Computed values

optB88-vdW//rev-vdW-DF2 run on CH₃NC(CH₂)NCH₂* dissociating to CH₃NC(CH₂)N* + CH₂* on Al/Cu-terminated η2 CuAl(001) in the b < c < a axis convention (remark: the same calculation in rev-vdW-DF2 missed its lab check) finished: forward activation barrier from the adsorbed reactant = 1.46 eV
rev-vdW-DF2 run on SiH2I adsorbed on Si-terminated IrSi(011) (axes b < a < c) precovered with 8.3 I per nm², 1.57 nm² cell (remark: this method missed its lab check on clean surfaces; the layer rearranges into a higher form than its reference, and a lower one may exist; an adsorbed state may be short-lived) finished: ΔE_form with SiH₄, HI and H₂ gases as the energy reference = -0.77 eV, change in E_ads with respect to the pristine surface (positive = less strongly bound) = 1.81 eV
optB88-vdW//rev-vdW-DF2 run on the reaction Al(dmap)I2* → AlI2* + dmap* on Al-terminated Ni2Al3(10-11), dmap: 1-dimethylamino-2-propoxide (remark: the same calculation in rev-vdW-DF2 missed its lab check; the barrier may be far too high, as the path may not begin at the reactant's lowest pose; DFT didn't follow the whole path; further bonds break past the saddle) finished: forward activation barrier from the adsorbed reactant = 0.71 eV, TS energy vs. gas-phase reactant = -1.47 eV
LAK on r2SCAN geometries run on amorphous 10:1:1 indium-gallium-zinc oxide, In atom (bonded to 5 O at 2.05 to 2.26 Å), defect-free, quenched sample 7 (remark: such values missed their lab check, which had only other elements; a learned potential made the glass) finished: ¹¹⁵In C_Q = 280 MHz
DFT (r2SCAN) run on P at the coincidence-site interface formed by joining Cu(111) to Ti(0001), substituting on the most open Cu site, one solute atom per 0.66 nm², matched at 4:3 surface cells, rotated by 30°, Ti strained by -0.6% and -0.6% (remark: not checked against measurements; an idealized interface, with no sites tried inside the Ti) finished: E_seg vs. substitutional solute in bulk Cu (E_seg < 0: segregation favored) = -0.61 eV
transition-state theory on HSE06-D3(BJ)//r2SCAN+rVV10 with a CCSD(T) cluster correction run on amorphous SiO₂ with a surface concentration of 1.4 free –OH sites/nm², etch step (*O)2Si(OH)2 + H2O(g) → (*O)Si(OH)3 + *OH (H2O breaking the Si-O back bond; once the site has reacted with 1 H2O), at the Si that starts bonded to O at 1.61, O at 1.62, O at 1.63 and O at 1.63 Å, whose 1.63 Å bond breaks, 1.45 nm² cell (remark: r2SCAN+rVV10 missed its lab check on barriers; a higher saddle may lie on the way; one patch of a glass that a learned potential made; one site of one small amorphous model; the surface is metastable, as it has a lower form) finished: log10 of the elementary-step rate per free surface site in s⁻¹ from the gas at p = 1 Torr and T = 25 °C = -15.4, log10 of the elementary-step rate per free surface site in s⁻¹ from the gas at p = 1 Torr and T = 250 °C = -8.2, log10 of the elementary-step rate per free surface site in s⁻¹ from the gas at p = 1 Torr and T = 600 °C = -4.3, log₁₀ of the surface reaction rate constant k (s⁻¹) from the adsorbed state at 25 °C = -13.1, log₁₀ of the surface reaction rate constant k (s⁻¹) from the adsorbed state at 250 °C = -2.3, log₁₀ of the surface reaction rate constant k (s⁻¹) from the adsorbed state at 600 °C = 3.4
hybrid DFT (HSE06) run on O vacancy with added NH near the interface of amorphous ZrO₂ on amorphous Al₂O₃, 0.1 Å into the amorphous Al2O3 from interface 1 (remark: one site in one model; this method missed its lab check) finished: isotropic HFCC (14N) of the atom with the largest spin population, charge state +1 = 31.2 MHz
DFT (PBEsol) run on polar orthorhombic (Pca21) HfO₂ with Al on 6.25% of the cation sites and Mo on 3.12% of the cation sites, stress-free, one quasi-random Hf29Al2MoO64 cell, single domain, axis 1 the long one and 3 along the polarization as counted from fluorite (remark: not checked against measurements) finished: elastic modulus C11 = 317 GPa, elastic modulus C22 = 376 GPa, elastic modulus C33 = 378 GPa, elastic modulus C23 = 123 GPa, elastic modulus C13 = 91 GPa, elastic modulus C12 = 117 GPa
rev-vdW-DF2 run on HI* → H* + I* on Si/Ti-terminated Ti₅Si₃(0001) (remark: this method missed its lab check; the program warned about an electronic state; the saddle is mainly another motion than the bond's breaking) finished: forward activation barrier from the adsorbed reactant = 0.05 eV, TS energy vs. gas-phase reactant = -0.82 eV
HSE06-D3(BJ)//r2SCAN+rVV10 with a ωB97M-V cluster correction run on Si(100)-(2×1), with one NH2 and one H on each dimer, and every NH2 on the same side of the row, etch step (*Si)2(*SiH)Si(NH2) + HF(g) → (*Si)(*SiH)SiF(NH2) + *SiH (HF breaking the Si-Si back bond), 1.18 nm² cell (remark: not checked against measurements) finished: pre-reaction adsorption energy (negative = favorable) = -0.70 eV, ΔE (separated reactants → product) = -0.75 eV
LAK on r2SCAN geometries run on rhombohedral InGaZnO₄ (R3m) with V substituting for 11.1% of the Zn (1.4×10²¹ dopants per cm³), crystal with Ga and Zn in separate layers, periodic array of neutral dopants, at the undoped r2SCAN lattice, no spin-orbit coupling (remark: not checked against measurements) finished: band velocity renormalization v/v_undoped at the Fermi surface (corrected for Brillouin-zone folding) = 0.98, band-unfolding weight on the Fermi surface = 97 %, V-projected weight of the band at E_F = 1.8 %, fraction of the band on the replaced host atom prior to doping, at the Fermi surface = 0.9 %
r2SCAN+rVV10//rev-vdW-DF2 run on Rh(hfac)(CO)₂(ads) → Rh(hfac)(CO)(ads) + CO(ads) on Rh(211) bearing 5.6 O atoms per square nanometre, 1.78 nm² cell, hfac: hexafluoroacetylacetonate (remark: the same calculation in rev-vdW-DF2 missed its lab check on clean surfaces' barriers; the slab's lower magnetic state isn't used) finished: forward activation barrier from the adsorbed reactant = 0.19 eV, TS energy vs. gas-phase reactant = -2.56 eV